| Formula | Space group | System | Method | Remark | Result |
|---|---|---|---|---|---|
| amorphous InGaZnO4 quenched at 3 K/ps | - | O atom (bonded to 1 In, 1 Ga and 1 Zn; 2.80 Å from the defect) at an O vacancy with one H 2.4 Å away (charge -1; as H on metal; the missing O was bonded to 2 Ga and 1 Zn; the metals nearest to the vacant site are Zn at 1.4 Å, Ga at 1.4 Å, Ga at 2.0 Å, Zn at 3.4 Å and Zn at 3.7 Å) | r2SCAN | not checked against measurements; a learned potential made the glass; it may ionize in a larger cell; metals trap two of the electrons, and in HSE06 such forms are almost never as stable as charge +1; without the cell's charged background, about 0.2 eV higher per unit of positive charge; with the core hole its sign may differ | initial-state chemical shift of the O 1s binding energy from its mean in the defect-free film -0.29 eV; initial-state O 1s core-level binding energy shift relative to the same atom in the defect-free structure -0.23 eV |
| gaseous GaCl3(thf) | - | name: trichloro(tetrahydrofuran)gallium | G0W0@ωB97X-D3(BJ)//ωB97X-D3(BJ) | - | BE of occupied level 1 (levels counted from the highest, degeneracies grouped) 11.1 eV |
| gaseous Ni(CO)3(NCMe) | - | name: (acetonitrile)tricarbonylnickel | ωB97M-V//ωB97X-D3(BJ) | not checked against measurements; the double hybrid and the other functionals disagree; the ion may have a lower form | adiabatic EA (anion relaxes to weakly associated fragments) 0.80 eV |
| Ge4SeS3 | P-1 | interstitial Mg, an ordered alloy | DD-RSH-CAM | a further charge may be stable; a lower state may be missing; this method missed its lab check | max. stable charge state q 2 e |
| Sn(NMe2)4 adsorbed on fluorinated rutile TiO2(110), with 5.2 terminal F and 5.2 bridging F per nm² | - | non-dissociative adsorption, θ = 0.87 nm⁻² | r2SCAN+rVV10 | the gap nearly closes, so it's sensitive to the cell and method; the surface is metastable, as it has a lower form | substrate deformation energy E_def,sub 2.65 eV; E_def(adsorbate) 2.31 eV; interaction term of the adsorption energy, with adsorbate and surface in their deformed geometries -6.64 eV; nonlocal vdW term of the adsorption energy -0.88 eV |
| Si2N2O | Cmc21 | vanadium (V, which isn't a vacancy) on Si's site, charge +1, atom: Si with 1 O at 1.61 Å and 3 N at 1.71 to 1.76 Å, 3.0 Å from the defect | r2SCAN ΔSCF | such values missed their lab check; the frozen core may make Si's shifts 10 to 20% too large | Si 2p core-level shift (CLS) referenced to the ideal bulk crystal 0.79 eV; Si 2p initial-state CLS vs. defect-free bulk 0.87 eV; final-state term of the Si 2p CLS (referenced to the defect-free bulk) -0.08 eV |
| InSe monolayer, free-standing, with one top-side Se point vacancy and one Ga atom | - | - | rev-vdW-DF2 on r2SCAN+rVV10 geometries | the same calculation in r2SCAN+rVV10 missed its lab check; a lower state that displaces an atom of the sheet isn't counted | binding energy at the most stable site, relative to the free atom (positive = bound) 1.70 eV; lowest-energy-site energy with respect to an adatom on the pristine monolayer -0.35 eV |
| dimerized diamond(100)-(2×1) surface with a full monolayer of H, one per dimer atom | - | etch step (*C)2(*CH)CH + H(g) → (*C)(*CH)CH2 + *C• (H• breaking the C-C back bond), A = 1.01 nm² per surface cell | HSE06-D3(BJ)//r2SCAN+rVV10 | not checked against measurements | adsorption energy before reaction (negative if bound) 0.00 eV; ΔE_rxn (separated reactants → product) 0.70 eV |
| In-Zn-O in the amorphous phase (In:Zn at. ratio 1:2) | - | Zn atom (bonded to 5 O; 3.99 Å from the defect) at an O vacancy (charge +2; the missing O was bonded to 3 Zn; nearest metals Zn at 2.1 Å, Zn at 2.2 Å, Zn at 2.8 Å, Zn at 2.8 Å and Zn at 3.2 Å) | r2SCAN | such values missed their lab check; a learned potential made the glass | zinc-67 quadrupolar coupling C_Q 12.5 MHz; η (EFG) 0.77 |
| bare Rh(111) | - | band of the symmetric Rh-N stretch of N bonded to two C and two Rh (mixed with the motion of the slab's own bonds; one mode per cell) at the reacting site before the step NMe2* + H* → HNMe2 (earlier: HNMe2 dissociates at a bond to H), 1.0 nm² cell | PBEsol | not checked against measurements | IR band intensity per simulation cell (electric field along the surface normal) 1.1 km/mol |
| Al3Ni2 | #164 | Br(i) center, most stable, Br-for-Ni kick-out, Br surrounded by 7 Al, host Ni relaxed off lattice sites, μ_Br from HBr with loss of H2 | r2SCAN | not checked against measurements; the lowest interstitial has a host atom off its site, which may take a high barrier to reach | solution energy without ZPE correction 3.92 eV; heat of solution with zero-point correction 3.92 eV |
| CuAu-I ordered As2GaIn | - | Be(Ga)-V(As) complex, In and Ga in alternate (001) planes (the real alloy is mostly random), charge +2, Cs symmetry, local vibrational mode: the 2nd highest of 3 | r2SCAN | - | vibrational frequency in the harmonic approximation 526 cm^-1; harmonic mode frequency ω (64-site supercell, Brillouin zone sampled at one point) 521 cm^-1 |
| In-Zn-O in the amorphous phase (In:Zn at. ratio 1:3) | - | Zn atom (bonded to 4 O at 1.98 to 2.08 Å), no defects, quench #6 | LAK on r2SCAN geometries | such values missed their lab check; a learned potential made the glass | zinc-67 quadrupolar coupling C_Q 21.4 MHz |
| the reaction Mo((CH3)3CNH)((CH3)3CN)(NH)* → Mo((CH3)3CNH)((CH3)3CN)N* + H* on Mo/N-terminated β-Mo2N(001) | - | - | RPBE//rev-vdW-DF2 | this method puts whole depositions too far uphill | ΔE_rxn (species adsorbed separately) -0.06 eV |
| freestanding (001)-oriented monoclinic Hf0.5Zr0.5O2 (P21/c) thin film with a thickness of 6 cation layers | - | Hf and Zr in alternate planes, 2×1 cell, bare, doped with 1 Ce for Hf per 53 Å² cell, dopants in the outermost cation layer at the face with the lower vacuum level before doping | r2SCAN on r2SCAN+rVV10 geometries | the same calculation in r2SCAN+rVV10 missed its lab check | energy change on moving Ce from the film's middle to the site, negative if favorable -1.008 eV per Ce |
| amorphous 1:4:1 indium-gallium-zinc oxide | - | Ga atom (bonded to 4 O; 3.13 Å from the defect) at an O vacancy holding two H (charge 0; as two H on metals; the missing O was bonded to 3 Ga and 1 Zn; nearest metals Ga at 1.7 Å, Ga at 2.0 Å, Ga at 2.4 Å, Zn at 2.7 Å and Ga at 3.5 Å) | LAK on r2SCAN geometries | such values missed their lab check; a learned potential made the glass | ⁷¹Ga quadrupole coupling constant (C_Q) 8.8 MHz |